Calculated properties

1. amorphous In2O3, O atom (bonded to 4 In; 3.48 Å from the defect) at interstitial H (charge -1; as H on metal; nearest metals In at 1.9 Å, In at 1.9 Å, In at 2.7 Å, In at 2.7 Å and In at 3.4 Å): r2SCAN (remark: not checked against measurements; a learned potential made the glass; usually not the lowest form at this charge; includes a lasting rearrangement of the glass; without the cell's charged background, about 0.2 eV higher per unit of positive charge; with the core hole its sign may differ) initial-state contribution to the O 1s binding energy shift from the average over O atoms in the defect-free film 0.28 eV, initial-state contribution to the O 1s binding energy shift, referenced to the same atom with no defect present 0.00 eV
2. pristine Co(0001) against a methylated amorphous SiO2 model of SiOCH bearing 2.8 Si-CH3 and 1.4 OH groups per nm², initial uptake of bis(ethylcyclopentadienyl)ruthenium after the inhibitor ethanol (100 Pa; a layer with a one-molecule gap in each cell wherever it stays), precursor at 10 Pa: transition-state theory on rev-vdW-DF2//r²SCAN+rVV10 (no better than guessing on published processes) (remark: this method missed its lab check on sticking probabilities; first steps on ideal surfaces, not a film's selectivity; one patch of a glass that a learned potential made; the limits are for a further step that takes 1 s or no time; the slab may have a lower form; this approach missed its lab check on selectivity; uptake on Co(0001) is rough; uptake on SiOCH is rough) lower limit of log10 of the uptake-rate ratio Co(0001)/SiOCH at 150 °C 3.5, orders of magnitude by which uptake on Co(0001) is faster than on SiOCH at 150 °C, upper limit 6.4
3. amorphous In-Ga oxide (In:Ga = 1:1), Ga atom (neighbours O at 1.82, 1.88, 1.94, 2.00 and 2.01 Å; nearest metal Ga at 2.99 Å; 2.38 Å from the defect) at interstitial H (charge +1; as a hydroxyl; nearest metals Ga at 2.4 Å, Ga at 2.5 Å, In at 2.5 Å, In at 2.6 Å and Ga at 3.1 Å): HSE06 ΔSCF on r²SCAN geometries (remark: not checked against measurements; a learned potential made the glass; without the cell's charged background, about 0.2 eV higher per unit of positive charge) Ga 2p core-level binding energy shift relative to the Ga average in the defect-free film 0.10 eV
4. Mo(N(CH3)2)4(NH2) adsorbed on Mo/N-terminated β-Mo2N(001): rev-vdW-DF2 (remark: this method missed its lab check) formation energy taking Mo(s), CH4(g), NH3(g) and H2(g) as the reference states 3.99 eV
5. dimerized Si(100)-(2×1) surface saturated with one H atom per dimer atom, reaction Si-H* + SiH3Cl → Si-SiH2Cl* + H2, 1.18 nm² cell: r²SCAN+rVV10 length of the new Si-Si bond in the product 2.34 Å
6. gaseous CrS, name: chromium monosulfide: ωB97X-D3(BJ) chromium–sulfur distance 2.126 angstrom
7. CH2OH* dissociation to CH2* + OH* on CoSi2(111)-Si: harmonic transition-state theory on RPBE//rev-vdW-DF2 200 °C forward rate constant, log10(k/s⁻¹) 7.6, 300 °C forward rate constant, log10(k/s⁻¹) 8.4, 400 °C forward rate constant, log10(k/s⁻¹) 9.0, log10 kb (s⁻¹ per site, unit coverages) at 300 °C -0.5
8. amorphous In-Ga oxide (In:Ga = 3:1), In atom (bonded to 6 O; 3.73 Å from the defect) at an O vacancy (charge 0; the missing O was bonded to 3 In; nearest metals In at 1.7 Å, In at 2.0 Å, In at 2.1 Å, In at 3.7 Å and In at 3.7 Å): r2SCAN (remark: such values missed their lab check, which had only other elements; a learned potential made the glass; the structure isn't a minimum in HSE06; it may ionize in a larger cell) ¹¹⁵In NMR quadrupolar coupling parameter C_Q -237 MHz, quadrupolar asymmetry 0.44
9. dissociative attachment process e + WCl3Br → Br⁻ + WCl3 in the gas phase: r²SCAN-D4//ωB97X-D3(BJ) (remark: not checked against measurements) thermodynamic threshold energy at 0 K 0.10 eV
10. free-standing HfO2 slab (parent phase: antipolar orthorhombic Pbca, orientation: (010), cation layers: 8), indexed on a 10.0 × 5.2 × 5.0 Å cell, bare: r²SCAN+rVV10 (remark: not checked against measurements; the k-mesh can miss a band edge) ionization energy averaged over both surfaces 8.32 eV, χ (mean of both faces) 4.36 eV, theoretical energy gap (counting any surface states) 3.96 eV
11. rutile SnO2, Fe_Sn, charge +1, 3 unpaired electrons, no free-carrier scattering, 1e20 defects/cm³: HSE06 (partly with r²SCAN force constants) + T-matrix and Boltzmann transport (remark: the same calculation in r2SCAN missed its lab check on dopants that give free carriers; leaves out scattering by the defect's spin or reorientation; the change in the bonds probably reaches beyond the atoms calculated) average defect scattering rate of 1.5 THz phonons from mass contrast alone 0.21 ns⁻¹, average defect scattering rate of 2 THz phonons from mass contrast alone 0.71 ns⁻¹, average defect scattering rate of 3 THz phonons from mass contrast alone 4.4 ns⁻¹, average defect scattering rate of 4 THz phonons from mass contrast alone 21 ns⁻¹, average defect scattering rate of 6 THz phonons from mass contrast alone 42 ns⁻¹, average defect scattering rate of 8 THz phonons from mass contrast alone 31 ns⁻¹
12. amorphous GaZnO_x (Ga/Zn = 2/1), Ga atom (neighbours O at 1.84, 1.85, 1.88 and 1.94 Å; nearest metal Ga at 2.75 Å; 2.06 Å from the defect) at an O vacancy (charge +1; the missing O was bonded to 3 Ga; nearest metals Ga at 1.9 Å, Ga at 2.1 Å, Ga at 2.4 Å, Ga at 2.8 Å and Zn at 3.1 Å): LAK on r²SCAN geometries (remark: a learned potential made the glass; this form is never the stable one in HSE06) integrated s spin density within the atom's PAW sphere 0.006 electrons, p-orbital spin population in the atom's PAW sphere 0.012 electrons, d-orbital spin population in the atom's PAW sphere 0.011 electrons
13. isolated neutral Cr–Ni atom pair, lowest electronic state found, relative to the separate atoms: scalar-relativistic LDA (remark: not checked against measurements) interatomic potential energy U(r) at r = 1.2 Å 19.27 eV, interatomic potential energy U(r) at r = 1.3 Å 9.915 eV, interatomic potential energy U(r) at r = 1.4 Å 4.404 eV, interatomic potential energy U(r) at r = 1.5 Å 1.175 eV, interatomic potential energy U(r) at r = 1.6 Å -0.702 eV, interatomic potential energy U(r) at r = 1.8 Å -2.332 eV
14. m-ZrO2 (-111) slab in vacuum (P21/c, 5 cation layers), with 1 HF taken up on each face per 44 Å² cell: r²SCAN+rVV10 (remark: not checked against measurements; sensitive to the arrangement of H; the k-mesh can miss a band edge) ionization energy averaged over both surfaces 6.82 eV, χ (mean of both faces) 2.53 eV, theoretical energy gap (counting any surface states) 4.29 eV
15. a-InGaZnO (In:Ga:Zn = 3:1:2), In atom (neighbours O at 2.12, 2.14, 2.17, 2.19, 2.25 and 2.36 Å; nearest metal Zn at 3.02 Å; 3.52 Å from the defect) at interstitial H (charge 0; as H on metal; nearest metals Zn at 1.7 Å, Zn at 1.9 Å, In at 2.7 Å, Ga at 3.1 Å and In at 3.3 Å): LAK on r²SCAN geometries (remark: a learned potential made the glass; the structure isn't a minimum in HSE06; this form is never the stable one in HSE06) integrated s spin density within the atom's PAW sphere -0.001 electrons, p-orbital spin population in the atom's PAW sphere -0.001 electrons, d-orbital spin population in the atom's PAW sphere 0.000 electrons
16. RuI3 adsorption on Ru/Si-terminated CsCl-type RuSi(110): rev-vdW-DF2 (remark: this method missed its lab check) Ead (negative = bound) -5.49 eV, ΔEf (vs. Ru(s), HI(g), H2(g)) -3.80 eV
17. SiH2* → SiH* + H* step on the Si-terminated PtSi(011) slab (axes b < a < c): harmonic transition-state theory on optB88-vdW//rev-vdW-DF2 (remark: the same calculation in rev-vdW-DF2 missed its lab check on barriers) 200 °C forward rate constant, log10(k/s⁻¹) 6.6, 300 °C forward rate constant, log10(k/s⁻¹) 7.7, 400 °C forward rate constant, log10(k/s⁻¹) 8.5, log10 kb (s⁻¹ per site, unit coverages) at 300 °C 4.7
18. clean TiN (100) facet, reaction Mo(PhEt)2 → Mo(PhEt)* + PhEt* (Mo(PhEt)2 = bis(ethylbenzene)molybdenum) at a full inhibitor layer of aniline (bound by aniline → C6H6N* + ½ H2; 4.5 per nm²), less one molecule per cell,, 1.78 nm² cell, gas at 10 Pa: transition-state theory on r²SCAN+rVV10 (remark: not checked against measurements; from a constrained structure, not a true saddle; with estimated vibrations) log10 of the attempt frequency for reaction from the adsorbed state in s⁻¹ at 250 °C 12.8, log10 of the surface reaction rate constant relative to the adsorbed state, k in s⁻¹, T = 250 °C -37.0
19. thermal ALD of Al3Ta on Al-terminated Al3Ta(110) from Ta(N(CH3)2)5, then AlH3(N(CH3)3), doses: 10 Pa for 2 s then 100 Pa for 10 s, with 5 s purges: a mean-field microkinetic model on r²SCAN+rVV10//rev-vdW-DF2 (worse than guessing on published processes) (remark: this model missed its lab check; the model has no sink for the precursor's carbon, so any that stays limits growth; saturation is unsure, as dense layers rebuild the surface; no growth of Al3Ta, with solid AlN favoured; that may be false, as this functional puts deposition too far uphill) net Al GPC at 100 °C 0.00 atoms/nm², net Ta GPC at 100 °C 0.00 atoms/nm²
20. first intermediate in the aqueous cleavage of the Ge-O bond of Ge(OH)3-OH by H2O2 (keeping its O-O bond), 3 further explicit waters, etchant at 1 mol/L, associative path; at this point: adduct: B3LYP-D4/C-PCM d(Ge–O) for the bond to the leaving group 1.889 angstrom
21. gas-phase EI fragmentation CHCl2Br + e⁻ → [CHClBr]⁺ + Cl + 2e⁻: B2GP-PLYP-D3(BJ)//ωB97X-D3(BJ) (remark: this method's mean absolute error is over its lab check's limit) thermodynamic threshold energy at 0 K 11.21 eV
22. gas-phase ion-pair formation e⁻ + SiBr(OMe)2 → Si(OMe)2⁺ + Br⁻ + e⁻: PBE0-D3(BJ)//ωB97X-D3(BJ) (remark: not checked against measurements) thermodynamic threshold energy at 0 K 7.40 eV
23. a-InGaZnO (In:Ga:Zn = 3:1:1), In atom (bonded to 4 O; to 5 O without the defect; 2.58 Å from the defect) at an O vacancy holding one H (charge +1; as H on metal; the missing O was bonded to 3 In and 1 Ga; nearest metals Ga at 1.7 Å, In at 2.3 Å, In at 2.6 Å, In at 2.7 Å and In at 3.3 Å): r2SCAN (remark: such values missed their lab check, which had only other elements; a learned potential made the glass) ¹¹⁵In NMR quadrupolar coupling parameter C_Q 254 MHz, quadrupolar asymmetry 0.20
24. 2L-HfS2 (antiparallel, AbC AcB → AbC BaC sliding), under a vertical pressure of 1 GPa, sites lettered from the bottom, anions in capitals: LDA (remark: not checked against measurements) 2D stiffness coefficient C11 of a single layer 86.6 N/m, 2D stiffness coefficient C12 of a single layer 15.0 N/m
25. Fe substituting for Li at a (11-20)-oriented 180° domain wall in R3c LiNbO3, the Y wall, charge +2, defect at (0.25, 0.25, 0.25) of the non-polar parent's rhombohedral cell, one defect per 82 Å² of wall: HSE06 on r²SCAN+rVV10 geometries (remark: not checked against measurements; uncorrected for its images' field, which can attract the wall) trapping energy of the defect at the domain wall, positive if attractive 0.041 eV, absolute difference in defect energy between the two domains 0.000 eV
26. gas-phase reaction Zr(NH2)3(NMe2) → Zr(NH2)3 + NMe2: a collision-limit estimate on ωB97M(2)//PBE0-D3(BJ) (remark: not checked against measurements) log10(k∞,max/s⁻¹) at 200 °C -21.6, log10(k∞,max/s⁻¹) at 300 °C -14.6, log10(k∞,max/s⁻¹) at 400 °C -9.6
27. bare Ru(0001), C atom (in CH3Ga; bonded to 3 H and Ga) of reacted GaMe3 (split into CH3Ga (on Ru) and 2 × CH3 (on Ru)), coverage 0.99 per nm²: RPBE ΔSCF on r²SCAN+rVV10 geometries (remark: its lab check passed, but had no case like this; other products may be lower) BE(C 1s) relative to the Fermi edge with single-line experimental calibration 283.80 eV
28. hydroxylated α-Al2O3(0001) surface with 15.3 bridging OH groups per nm², band of the O-H stretch of hydrogen-bonded OH bonded to two Al (2 modes per cell) at the reacting site before the step O-H* + Hf(MeCp)2Me(OMe) → O-Hf(MeCp)2(OMe)* + CH4, 1.4 nm² cell: PBEsol (remark: such values missed their lab check in r2SCAN+rVV10) harmonic vibrational frequency (intensity-weighted average) 3402 1/cm
29. the reaction AlCpCl2* → AlCl2* + (Cp)* on Al-terminated Al3Ti(110): harmonic transition-state theory on r²SCAN+rVV10//rev-vdW-DF2 (remark: the same calculation in rev-vdW-DF2 missed its lab check on barriers; the saddle has no imaginary mode on a rigid slab) 200 °C forward rate constant, log10(k/s⁻¹) 6.9, 300 °C forward rate constant, log10(k/s⁻¹) 8.0, 400 °C forward rate constant, log10(k/s⁻¹) 8.7, log10 kb (s⁻¹ per site, unit coverages) at 300 °C 9.3, log10 of the reactive sticking coefficient at 300 °C 0.0
30. otherwise hydrogen-terminated 4H-SiC(000-1) surface with steps one bilayer high, reaction SiH3* + H* → SiH2* + H2(g) (elimination from an adsorbed fragment; the group's H leaves with the other site's H) at an atom of a step's edge and the lower terrace's nearest (Si-SiH3 and C-H), 2.62 nm² cell: transition-state theory on ωB97M-V//r²SCAN+rVV10 (remark: not checked against measurements) log k (base 10, s⁻¹), 1100 °C 0.6, log k (base 10, s⁻¹), 1350 °C 2.5, log k (base 10, s⁻¹), 1600 °C 3.9
31. InSb in F-43m, #216, In-site Ga at the (111) ISF, charge 0: PBEsol on rescaled r²SCAN geometries (VASP) (remark: not checked against measurements) segregation energy at the site closest to the fault plane (negative = bound) 0.021 eV, ΔE_seg (most favorable site near the fault, negative = segregation favored) 0.007 eV
32. amorphous Si3N4 surface with 4.3 NH2 nm⁻² and 4.3 NH nm⁻², reaction [C4H10O3Si]H* + Hf(NMe2)4 → [C4H10O3Si]Hf(NMe2)3* + HNMe2 (Hf(NMe2)4 = tetrakis(dimethylamido)hafnium) at a full inhibitor layer of butyltrihydroxysilane (bound by Si(nBu)(OH)3 + NH2* → SiC4H11O3* + NH3; 3.4 per nm²), less one molecule per cell,, 1.16 nm² cell, gas at 10 Pa: transition-state theory on r²SCAN+rVV10 (remark: not checked against measurements; an unconfirmed saddle; its edge-sharing tetrahedra may be unusually reactive; one patch of a glass that a learned potential made; the reference layer relaxed to a lower form; the slab has a lower form; with estimated vibrations) Arrhenius activation energy referenced to the adsorbed state at 250 °C 0.06 eV, log10 of the attempt frequency for reaction from the adsorbed state in s⁻¹ at 250 °C 9.5, log10 of the surface reaction rate constant relative to the adsorbed state, k in s⁻¹, T = 250 °C 8.9, log kb (base 10, backward reaction, s⁻¹) at 250 °C 7.3, log10 of the reaction probability per surface collision at 250 °C 0.0